Simulation summary

formula; space group; theory; result
PdS8V4; I-4m2, tetragonal; r2SCAN; "states at the Fermi level per eV per atom of its element (Pd 4d) 0.50; states at the Fermi level per eV per atom of its element (V 3d) 0.20; states at the Fermi level per eV per atom of its element (S 3p) 0.13"
CuAlOTe; P4/nmm; r2SCAN; "states at the Fermi level per eV per atom of its element (Cu 3d) 0.098; states at the Fermi level per eV per atom of its element (Al 3p) 0.11; states at the Fermi level per eV per atom of its element (O 2p) 0.027; states at the Fermi level per eV per atom of its element (Te 5s) 0.013; states at the Fermi level per eV per atom of its element (Te 5p) 0.48"
Eu5Zr3S12; P-62m; r2SCAN; "states at the Fermi level per eV per atom of its element (Eu 5d) 0.045; states at the Fermi level per eV per atom of its element (Eu 4f) 3.45; states at the Fermi level per eV per atom of its element (Zr 4d) 0.024; states at the Fermi level per eV per atom of its element (S 3p) 0.092"
Ba8N2S; C2/m; r²SCAN+rVV10; "states at the Fermi level per eV per atom of its element (Ba 5d) 0.17; states at the Fermi level per eV per atom of its element (N 2p) 0.019; states at the Fermi level per eV per atom of its element (S 3p) 0.014"
BaSr2Zn2; C2/c; r2SCAN; "states at the Fermi level per eV per atom of its element (Ba 5d) 0.81; states at the Fermi level per eV per atom of its element (Sr 4d) 0.67; states at the Fermi level per eV per atom of its element (Zn 3d) 0.004"
CFeY; P42/mmc, tetragonal; r2SCAN; "states at the Fermi level per eV per atom of its element (Y 4d) 0.47; states at the Fermi level per eV per atom of its element (Fe 3d) 0.45; states at the Fermi level per eV per atom of its element (C 2p) 0.16"
Ba2MgPd; R3m; r²SCAN+rVV10; "states at the Fermi level per eV per atom of its element (Ba 5d) 0.55; states at the Fermi level per eV per atom of its element (Pd 4d) 0.071"
CaCu5-type Co5La; -; r2SCAN; "states at the Fermi level per eV per atom of its element (La 5d) 0.44; states at the Fermi level per eV per atom of its element (La 4f) 0.077; states at the Fermi level per eV per atom of its element (Co 3d) 0.71"
BaLa2Ru; R3m, rhombohedral; r2SCAN; "states at the Fermi level per eV per atom of its element (Ba 5d) 0.73; states at the Fermi level per eV per atom of its element (La 5d) 0.29; states at the Fermi level per eV per atom of its element (La 4f) 0.024; states at the Fermi level per eV per atom of its element (Ru 4d) 0.12"
Al3Fe2La; P6/mmm, hexagonal; r2SCAN; "states at the Fermi level per eV per atom of its element (La 5d) 0.62; states at the Fermi level per eV per atom of its element (La 4f) 0.056; states at the Fermi level per eV per atom of its element (Fe 3d) 0.98; states at the Fermi level per eV per atom of its element (Al 3p) 0.21"
CoCuPt6; Fm-3m, cubic; r2SCAN; "states at the Fermi level per eV per atom of its element (Co 3d) 0.56; states at the Fermi level per eV per atom of its element (Pt 5d) 0.84; states at the Fermi level per eV per atom of its element (Cu 3d) 0.32"
O4Rh2Sr; I41, tetragonal; r2SCAN; "states at the Fermi level per eV per atom of its element (Sr 4d) 0.040; states at the Fermi level per eV per atom of its element (Rh 4d) 0.69; states at the Fermi level per eV per atom of its element (O 2p) 0.19"
ordered Ba0.5Sr1.5Mg; P4/mmm, tetragonal; r2SCAN; "states at the Fermi level per eV per atom of its element (Ba 5d) 0.47; states at the Fermi level per eV per atom of its element (Sr 4d) 0.66"
CLa2Ru; Immm, orthorhombic; r²SCAN+rVV10; "states at the Fermi level per eV per atom of its element (La 5d) 0.66; states at the Fermi level per eV per atom of its element (La 4f) 0.073; states at the Fermi level per eV per atom of its element (Ru 4d) 0.69; states at the Fermi level per eV per atom of its element (C 2p) 0.25"
Ag2Ca3Sr4; C2/m, monoclinic; r2SCAN; "states at the Fermi level per eV per atom of its element (Sr 4d) 0.57; states at the Fermi level per eV per atom of its element (Ca 3d) 0.39; states at the Fermi level per eV per atom of its element (Ag 4d) 0.017"
Tl2AgU2S6; C2/m; r²SCAN+rVV10; "states at the Fermi level per eV per atom of its element (Tl 6s) 0.002; states at the Fermi level per eV per atom of its element (Tl 6p) 0.007; states at the Fermi level per eV per atom of its element (Ag 4d) 0.006; states at the Fermi level per eV per atom of its element (U 6d) 0.048; states at the Fermi level per eV per atom of its element (U 5f) 0.55; states at the Fermi level per eV per atom of its element (S 3p) 0.016"
Al3Mn; Pnma, orthorhombic; r2SCAN; "states at the Fermi level per eV per atom of its element (Mn 3d) 0.54; states at the Fermi level per eV per atom of its element (Al 3p) 0.19"